[r²SCAN with the gap of HSE06, with independent particles] TiSn2O6 (P42/mnm): highest principal long-wave refractive index = 2.15, energy of the single oscillator that stands for its dispersion = 8.4 eV
[r²SCAN with the gap of HSE06, with independent particles] BaTi2O5 (C2): highest principal long-wave refractive index = 2.15, energy of the single oscillator that stands for its dispersion = 8.3 eV
[r²SCAN with the gap of HSE06, with independent particles] PbSn3O8 (P3_221): highest principal long-wave refractive index = 1.86, energy of the single oscillator that stands for its dispersion = 6.7 eV
[r²SCAN+rVV10 with the gap of HSE06, with independent particles] chalcopyrite CuGaTe2 (I-42d): highest principal long-wave refractive index = 3.19, energy of the single oscillator that stands for its dispersion = 3.6 eV
[r²SCAN+rVV10 with the gap of G0W0 from r²SCAN, with independent particles] Cd4BeTe5 (I-4), gap: G0W0: highest principal long-wave refractive index = 2.64, energy of the single oscillator that stands for its dispersion = 5.0 eV
[r²SCAN+rVV10 with the gap of HSE06, with independent particles] ordered ZnTe0.25Se0.75 (I-42m): highest principal long-wave refractive index = 2.55, energy of the single oscillator that stands for its dispersion = 5.6 eV
[r²SCAN with the gap of HSE06, with independent particles] double perovskite Ba2MgWO6 (Fm-3m): highest principal long-wave refractive index = 2.08, energy of the single oscillator that stands for its dispersion = 8.6 eV
[r²SCAN with the gap of HSE06, with independent particles] 2H-SnS2 (P-3m1), gap: HSE06: highest principal long-wave refractive index = 2.71, energy of the single oscillator that stands for its dispersion = 5.8 eV
[r²SCAN with the gap of HSE06, with independent particles] CaAl2O4 (P2_1): highest principal long-wave refractive index = 1.64, energy of the single oscillator that stands for its dispersion = 12.4 eV
[r²SCAN with the gap of HSE06, with independent particles] CaGe(BO3)2 (R-3): highest principal long-wave refractive index = 1.75, energy of the single oscillator that stands for its dispersion = 12.7 eV
[r²SCAN with the gap of HSE06, with independent particles] cubic KTaO3: highest principal long-wave refractive index = 2.11, energy of the single oscillator that stands for its dispersion = 7.8 eV
[r²SCAN with the gap of HSE06, with independent particles] Zn2Sn3O8 (P4_332): highest principal long-wave refractive index = 1.91, energy of the single oscillator that stands for its dispersion = 9.0 eV
[r²SCAN+rVV10 with the gap of HSE06, with independent particles] Zn2SiTe4 (I-42m): highest principal long-wave refractive index = 2.86, energy of the single oscillator that stands for its dispersion = 4.7 eV
[r²SCAN+rVV10 with the gap of HSE06, with independent particles] Ruddlesden-Popper Ba3Zr2S7 (I4/mmm): highest principal long-wave refractive index = 2.64, energy of the single oscillator that stands for its dispersion = 4.3 eV
[r²SCAN with the gap of HSE06, with independent particles] La2Si3O9 (P6_3/m): highest principal long-wave refractive index = 1.69, energy of the single oscillator that stands for its dispersion = 12.4 eV